{"formula": "cubic MgYCu2", "sg": "Fm-3m, cubic", "xc": "TM", "formation energy per atom [eV per atom]": -0.12}